First-principles data

Compound; Theory; Calculated least direct gap [eV]
inverse perovskite rubidium auride oxide; HSE06; 1.08